formula & space group & case & functional & atoms-in-molecules (AIM) charge of one nitrogen atom 1.1 Å from the defect's center [e] & atoms-in-molecules (AIM) charge of one nitrogen atom 1.9 Å from the defect's center [e] & atoms-in-molecules (AIM) charge of one nitrogen atom 2.3 Å from the defect's center [e] & atoms-in-molecules (AIM) charge of one nitrogen atom 2.4 Å from the defect's center [e] & avg. Bader charge (3 Si sites, 2.5 Å from defect center) [e] & atoms-in-molecules (AIM) charge of one nitrogen atom 2.7 Å from the defect's center [e] \\
\hline
beta-silicon nitride & P6$_{3}$/m, No. 176 & pair made of an interstitial hydrogen atom and germanium substituting for silicon, charge +1 & r2SCAN & -1.95 & -2.09 & -2.10 & -2.29 & 3.10 & -2.08 \\